Computed values

| compound | space group | case | theory | remark | result |
|---|---|---|---|---|---|
| amorphous-phase Ga2O3 | - | O atom (bonded to 3 Ga; 2.94 Å from the defect) at an O vacancy holding two H (charge +2; as one H on metal and a hydroxyl; the missing O was bonded to 3 Ga; nearest metals Ga at 1.8 Å, Ga at 1.9 Å, Ga at 2.3 Å, Ga at 3.0 Å and Ga at 3.7 Å) | HSE06 on r2SCAN geometries | such values missed their lab check; a learned potential made the glass | ¹⁷O quadrupolar coupling constant C_Q 6.35 MHz |
| amorphous GaZnO_x (Ga/Zn = 1/2) | - | Zn atom (bonded to 4 O at 1.93 to 2.02 Å), defect-free, quenched sample 7 | r2SCAN with semicore states | such values missed their lab check; a learned potential made the glass | ⁶⁷Zn quadrupole coupling constant (C_Q) -14.9 MHz |
| antipolar o-HfO2 (Pbca) with 9.38% of cation sites occupied by Sc and 9.38% by V | - | stress-free, one quasi-random Hf26Sc3V3O64 cell | DFT (LDA) | not checked against measurements | relative energy (polar Pca2_1 phase = 0) -3.1 meV per formula unit |
| hexagonal GaN | - | Zn replacing Ga paired with Zn replacing Ga (Zn_{Ga}–Zn_{Ga}), charge 0, spin 1, about Cs symmetry, nucleus: N with 3 Ga at 1.92 to 1.94 Å and 1 Zn at 2.02 Å, 3.21 Å from the atom with the most spin, mean of 2 alike | DD-PBE0 on HSE06 geometries | probably depends on the cell's size; the sign means little, as η is near 1 | quadrupolar coupling constant C_Q for nitrogen-14 0.37 MHz |
| first intermediate in the aqueous cleavage of the Mo-O bond of MoO2(OH)-OMoO2OH (a cluster model of MoO3) by two HF | - | 3 further explicit waters, etchant at 1 mol/L, its parts already together, a path on which the metal first binds the new group; at this point: with the bond whole and a new group other than water on the metal | ωB97M-V/SMD//B3LYP-D4 | - | Mo-O Wiberg bond order (bond to the leaving group) 0.78 |
| W2C | P-31m | interstitial N, another low site, N takes a site of C and pushes that atom out, N next to 6 W and 1 C, host C displaced off the lattice sites, 0.23 Å from the nearest ideal C site | PBEsol on rescaled r2SCAN geometries | not checked against measurements; the lowest interstitial has a host atom off its site, which may take a high barrier to reach | ΔE vs. r2SCAN ground-state site (N coordinated by 6 W, off-site host C), excl. ZPE 0.11 eV |
| B1 ZrN | - | In replacing Zr paired with a vacant Zr site (In_{Zr}–Va_{Zr}), in the lowest form on its migration path | RPBE | a rival form or path lies close; not checked against measurements | lowest principal elastic dipole moment (positive sign: defect expands the lattice) -2.4 eV; intermediate eigenvalue of the elastic dipole tensor (positive for lattice expansion) -0.7 eV; P_1 (elastic dipole principal values ordered P_1 ≥ P_2 ≥ P_3, positive for dilatation of the crystal) -0.7 eV |
| AlN(0001) with 3/4 ML of F (1 ML = one per top-layer Al atom) | - | surface Al atom (bonded to 3 N, and to C of the adsorbate; 1.7 Å below the adsorbate-free surface's top heavy atom; Al-N 1.88 Å, Al-adsorbate C 2.13 Å) beside intact adsorbed GaMe3, coverage 1.00 per nm² | r2SCAN ΔSCF on r2SCAN+rVV10 geometries | its lab check passed, but had no case like this; the slab has an unscreened polarization field; at best metastable, as a reacted form is lower; a bond of the surface opens | Al 2p3/2 final-state shift vs. the substrate line 0.11 eV |
| amorphous In-Ga-Zn oxide (In:Ga:Zn = 3:1:1) | - | O atom (neighbours Ga at 1.90 Å (which has 5 O), In at 2.17 Å (6 O), In at 2.23 Å (4 O), In at 2.41 Å (5 O); 2.73 Å from the defect) at interstitial H (charge -1; as H on metal; nearest metals Zn at 1.7 Å, In at 1.8 Å, Zn at 2.8 Å, Ga at 3.1 Å and In at 3.2 Å) | HSE06 ΔSCF on r2SCAN geometries | not checked against measurements; a learned potential made the glass; usually not the lowest form at this charge; without the cell's charged background, about 0.2 eV higher per unit of positive charge | O 1s chemical shift in binding energy, referenced to the average of all O sites in the defect-free film -0.04 eV |
| HfSiO4 | I41/amd, tetragonal | La replacing Hf paired with P replacing Si (La_{Hf}–P_{Si}), charge -1, spin 1/2, about C1 symmetry, nucleus: Hf with 8 O at 2.11 to 2.27 Å, 3.68 Å from the atom with the most spin | r2SCAN on HSE06 geometries | this charge is never the stable one; the isotropic part lacks core polarization | isotropic hyperfine coupling constant of ¹⁷⁷Hf 5.90 MHz; dipolar ¹⁷⁷Hf hyperfine coupling constant T (A∥ = a_iso + 2T) 0.50 MHz |
| InAs | F-43m, cubic | in shear on (110) along [1-10], other stresses relaxed | DFT (r2SCAN) | - | relative volume change at 21% shear strain -1.3 %; relative volume change at 24.5% shear strain -1.9 %; relative volume change at 28% shear strain -2.6 %; relative volume change at 31.5% shear strain -3.4 %; relative volume change at 35% shear strain -4.3 %; relative volume change at 38.5% shear strain -5.4 % |
| c-Si | - | substitutional Au dopant paired with a Si interstitial (Au_{Si}–Si_{i}), net spin 0 μB at charge +1 and 1 μB at charge 0 | hybrid DFT (HSE06) | it has rearranged away from the named sites; one charge is never the lowest (negative U) | ΔQ (+1/0) 16.42 amu^½ Å; largest shift in atomic position between the relaxed +1 and 0 charge states 1.14 Å |
| the reaction Si2Cl6* → SiCl2SiCl3* + Cl* on Ni-terminated δ-Ni2Si(100) (axes b < a < c) precovered with 3.8 CO per nm² | - | 1.05 nm² cell | harmonic transition-state theory on r2SCAN+rVV10//rev-vdW-DF2 | the same calculation in rev-vdW-DF2 missed its lab check on clean surfaces' barriers; the layer rearranges into a higher form than its reference, and a lower one may exist; DFT didn't follow the whole path; may be too fast, as any rise to the separated fragments isn't counted | log10(k_f/s⁻¹) at 200 °C 6.8; log10(k_f/s⁻¹) at 300 °C 7.6; log10(k_f/s⁻¹) at 400 °C 8.2 |
| ZnF2(110) with one added ZnF2 unit | - | ligand transfer F* + Al(CH3)3 → CH3* + AlF(CH3)2, which hands CH3 to the added Zn atom (originally bonded to 5 F), 1.65 nm² cell | r2SCAN+rVV10 | this method missed its lab check on barriers; a surface atom is also pulled from its site; no saddle was found; the barrier from the intact adsorbed state is unknown | forward activation energy, relative to the initial state (IS) 0.00 eV; effective barrier including desorption, defined as the largest rise from any state to a later state 2.23 eV |
| gaseous AlMe(NMe2)2 | - | name: bis(dimethylamido)(methyl)aluminium | G0W0@ωB97X-D3(BJ)//ωB97X-D3(BJ) | not checked against measurements | ionization energy of occupied level 2, counted from the highest, degenerate levels grouped 8.7 eV; ionization energy of occupied level 3, counted from the highest, degenerate levels grouped 10.6 eV; ionization energy of occupied level 4, counted from the highest, degenerate levels grouped 11.5 eV; ionization energy of occupied level 5, counted from the highest, degenerate levels grouped 12.8 eV; ionization energy of occupied level 6, counted from the highest, degenerate levels grouped 13.0 eV; ionization energy of occupied level 7, counted from the highest, degenerate levels grouped 13.7 eV |
| HfZrO4 | Pc | Sc on Hf's site next to interstitial H, net spin 1 μB at charge +1 and 0 μB at charge 0, in a metastable form at charge +1 | DD-r2SCAN | - | ΔQ (+1/0) 2.75 amu^½ Å; largest shift in atomic position between the relaxed +1 and 0 charge states 0.18 Å |
| (001)-oriented SrTiO3/SrHfO3 perovskite superlattice | - | 3 and 1 cation planes in turn, stress-free | DFT (PBEsol) | not checked against measurements | relative energy ΔE referenced to 0.75 perovskite SrTiO3 and 0.25 perovskite SrHfO3 40.8 meV per formula unit |
| O substituting for C close to the interface of SiO2 with the polar 4H-SiC surfaces | - | 0.5 Å into the 4H-SiC from interface 1, the Si face, (0001), of 4H-SiC against SiO2, at a site bonded to 4 Si | HISS | one site in one model; its depth differs with its charge; the same calculation in HSE06 missed its lab check | Fermi level above the 4H-SiC VBM at which charge states +2 and +1 have equal formation energy 1.76 eV; Fermi level above the 4H-SiC VBM at which charge states +1 and 0 have equal formation energy 2.41 eV |
| NiSi2 | Fm-3m | Cd on Ni's site, rich limits set by the pure elements or spontaneous vacancies, ignoring other compounds | PBEsol on r2SCAN geometries | not checked against measurements | heat of solution of bulk cadmium at the Ni-rich limit 4.91 eV; heat of solution of bulk cadmium at the Si-rich limit 3.55 eV |
| periclase (MgO) | - | B replacing Mg paired with a vacant O site (B_{Mg}–Va_{O}), charge +2, spin 1/2, about Cs symmetry | PBEsol on HSE06 geometries | - | total spin population on the B atoms 0.02 electrons; total spin population on the Mg atoms 0.72 electrons; total spin population on the O atoms 0.26 electrons |
| anatase TiO2 | I41/amd, tetragonal | Mn replacing Ti (Mn_{Ti}), charge 0, spin 3/2, about D2d symmetry, nucleus: Mn with 6 O at 1.89 to 1.90 Å, part of the defect and with the most spin | hybrid DFT (HSE06) | not checked against measurements | C_Q(⁵⁵Mn) -17.1 MHz; asymmetry parameter η 0.00 |
| amorphous 1:2:1 indium-gallium-zinc oxide | - | O atom (bonded to 1 In, 2 Ga and 1 Zn at 1.89 to 2.16 Å), defect-free, quenched sample 6 | LAK on r2SCAN geometries | such values missed their lab check; a learned potential made the glass | ¹⁷O quadrupolar coupling constant C_Q -2.49 MHz |
| amorphous GaZnO_x (Ga/Zn = 1/1) | - | O atom (neighbours Ga at 1.82 Å (which has 4 O), Ga at 1.94 Å (3 O), Ga at 1.96 Å (5 O); 2.8 Å from the defect) at an O vacancy (charge 0; the missing O was bonded to 3 Ga; nearest metals Ga at 1.5 Å, Ga at 1.7 Å, Ga at 2.7 Å, Zn at 3.1 Å and Zn at 3.2 Å), 1 eV broadening, energy scale calibrated to ZnO's measured peak | r2SCAN with half a core hole | not checked against measurements; a learned potential made the glass | O K-edge absorption cross section at the 1st of 3 peaks 1.28 Mb; O K-edge absorption cross section at the 2nd of 3 peaks 0.78 Mb; O K-edge XAS peak height (absolute cross section, 3rd of 3 peaks) 0.48 Mb |
| θ_O = 0.5 ML on Mo(110), threefold hollow sites, (2×1) | - | band of the in-plane vibration of H bonded to three Mo (the lower in wavenumber of 2 such; one mode per cell) at the reacting site after the step H2S → SH* + H* (H2S dissociates at a bond to H), 1.1 nm² cell | rev-vdW-DF2 | such values missed their lab check in r2SCAN+rVV10; the product may have lower forms | harmonic frequency ω 688 cm^-1 |